formula, symmetry, system, method, calculated band gap [eV], experiment
CrO3 (chromium trioxide), "Ama2, no. 40", +2% uniaxial deformation along [100], optB88-vdW, 1.8, unstrained CrO3 (Ama2): optical gap = 2.0 eV (crystalline)
SnCSi6, "P-42m, no. 111", -, DFT (PBEsol), 0.0, -
SnZn2GeO6, "R3, no. 146", -, DFT (PBEsol), 1.1, -
alpha-lithium aluminate, "R-3m, no. 166", "(0001) in-plane biaxial strain of +2.4%, no out-of-plane cell relaxation", GW (G0W0@PBEsol), 8.5, -
HfZrO4 (HZO), "I-4m2, no. 119", -, GW (G0W0@PBE), 5.9, -
Pb2Ti2Ca, "P4/nmm, no. 129", -, revPBE, 0.0, -
BaSrF2Br2, R-3m, -, DFT (PBEsol), 3.0, -
AlInYN3, "P3m1, no. 156", "(0001) in-plane biaxial strain of -3%, no out-of-plane cell relaxation", GW (G0W0@PBE), 2.2, -
RbBF4, Cmcm, -, DFT (PBEsol), 7.6, -
Al2InAs3, "P3m1, no. 156", (0001) in-plane biaxial strain of -3%, PBEsol0, 2.0, -
Li2GeMoO6, R-3, +4.5% shear strain between [11-20] and [1-100], optB88-vdW, 1.9, -
HfS (hafnium monosulfide), "P63mc, no. 186", -, DFT (PBE), 0.0, -